DFT results

| Compound | Space group | Case | Theory | Result |
|---|---|---|---|---|
| Ag2Cu2PdNi7 | P1 | - | DFT (PBEsol) | energy of formation 0.14 eV per atom |
| AgPd2Ca2 | Immm | - | HSE12s+SOC | density of states within about 0.2 eV of the Fermi level 0.270 states/eV per atom |
| Zn2Cd3Mg3O8 | Amm2 | Va_Cd (q = 0) center (site 1 of 2), 32-atom supercell, elemental reference states | PET-OMat-S (machine-learned potential) | defect formation energy 3.14 eV |
| Al3InP2Sb2 | Cmm2 | - | DFT (r2SCAN) | energy of formation -0.38 eV per atom |